CHCCHCHCC* + O* → CCCHCHCC* + OH* on Mo(111) | rev-vdW-DF2 (remark: not checked against measurements) | energy of reaction with all species adsorbed separately 0.40 eV